Simulation summary

DFT-PBE predicts that SrCaHfRuO6 in I-4 (remark: doubtful: it includes the strain energy of another functional's geometry) has a heat of formation of -2.65 eV per atom.